Simulation summary

When GaN (wurtzite), Y content 16.7% of cation sites (stress-free, one quasi-random Ga40Y8N48 cell, lowest unconstrained path found for polarization reversal in 48 formula units) is calculated with HSE06 on r2SCAN+rVV10 geometries (remark: not checked against measurements), the switching barrier E<sub>b</sub> is 83.2 meV per formula unit.